Crystal	Space group	System	measured	Theory	Remark	Result
ScVSi₄	F222	-	-	PET-OMat-S (machine-learned potential)	-	formation energy -0.35 eV per atom
In₂GaSb₃	P3m1	neutral indium vacancy defect (site 2 of 2), supercell size: 24 atoms, reference: pure elements	-	DFT-PBEsol	-	formation energy 2.05 eV
Al₄AsP₃	P4̄3m	-	-	DFT-PBE	-	electron effective mass 0.30 electron masses
Ga2AlAs2Sb	Imm2	(100) surface, 4.2 Å film	-	HSE06@PBE	-	electron affinity 3.71 eV
HfTiO₄ (hafnium titanate)	P2₁/m	palladium substitutional on titanium, 1 in every 4 substituted	-	DFT-PBE	-	calculated gap between filled and empty levels 0.797 eV
alpha-cristobalite GeO2	P41212	(001) surface, 5.5 Å film	-	DFT-PBE	-	mean distance to the nearest neighbour 1.714 Å; distance between the film's outermost nuclei 5.242 Å; shortest distance between two atoms 1.640 Å
Pb5SSe4	I4/mmm	(110) surface, 12.1 Å film	-	PW91	-	ionization energy 4.39 eV
BeZnSe₂	I4̄2d	indium substitutional on zinc, 1 in every 8 substituted	-	DFT-PBE	-	lattice constant a 5.540 Å; lattice constant c 10.83 Å; mean distance from the doped site to its 4 nearest neighbours 2.722 Å; change in volume per atom 2.642 %
HfZrO₄ (HZO)	Cmmm	(0 1 0) face, slab thickness = 13.8 Å	-	HSE06@PBE	-	calculated smallest direct gap 5.484 eV
SrH₂ (strontium hydride)	Fm3̄m	(1 1 1) face, slab thickness = 6.8 Å	-	DFT-PBEsol	-	ionization energy 4.30 eV
SnSiGe₂	R3m	antimony substitutional on silicon (site 2 of 2), 1 in every 8 substituted	-	DFT (r2SCAN)	-	density of states within about 0.4 eV of the Fermi level 0.119 states/eV per atom
B-Ta2O5	C2/c	neutral Ta vacancy, 28-atom cell, Ta-rich	-	DFT (r2SCAN)	-	formation energy 14.49 eV
YNbO₄ (yttrium niobate)	P2₁	-	-	DFT-PBEsol	-	formation energy -3.20 eV per atom
CrFe2Al	Fm-3m	(110) surface, 5.9 Å film	-	DFT-PBEsol	doubtful	work function 4.96 eV
Ta₂NbRu₃(1 1 0)	P4/mmm	slab thickness = 4.3 Å	-	DFT-PBE	-	mean distance to the nearest neighbour 2.593 Å; distance between the film's outermost nuclei 2.163 Å; shortest distance between two atoms 2.561 Å
CaO (calcium oxide)	-	(1 1 0) face, slab thickness = 8.6 Å	CaO (Fm-3m): electron affinity = 1 eV	PBE+D3(BJ)	-	electron affinity 1.54 eV
InSbSeTe₂	R3m	ultrathin sheet, 2-layer	-	DFT (LDA)	doubtful: the gap is so narrow that the bands may be inverted	hole mass (harmonic mean over directions) 0.275 m_e
fluorite-type CoSi2	Fm-3m	(110) surface, 9.4 Å film	-	DFT-PBEsol	-	surface energy 2.00 J/m²
W₄Ge₃Si₅	Amm2	neutral tungsten vacancy defect (next to 6 Ge and 4 Si), 24-atom simulation cell	-	DFT (r2SCAN)	-	mean outward shift of the defect site's first shell of neighbours -0.033 Å; largest shift of a host atom 0.084 Å
ZnGePAs	R3m	(11-20) surface, 3.9 Å film	-	PET-OMAD-S (machine-learned potential)	-	surface energy 0.61 J/m²
NiS (nickel(II) sulfide)	P4₂/mmc	(1 0 1) face, slab thickness = 5.7 Å	-	DFT (LDA)	-	work function 5.49 eV
AlN (aluminum nitride)	-	neutral oxygen interstitial, supercell size: 48 atoms, reference: pure elements	-	DFT-PBEsol	-	formation energy 1.24 eV
theta-tantalum nitride	P6̄m2	neutral nitrogen self-interstitial, 36-atom supercell, N-rich conditions	-	DFT-PBEsol	-	formation energy 4.40 eV
TaWS2Se2	P3m1	Sb substituting for S (next to 3 Ta), 1 in 8	-	PBE+D3(BJ)	-	substitution energy 2.56 eV